Computed values

DD-RSH-CAM predicts that tin replacing indium in ordered In0.75Al0.25N (space group Cm) (site 2a at 0.49 0 0.49) has a donor level (1+/0) above Ev of 1.52 eV and a donor level (1+/0) below Ec of 0.01 eV.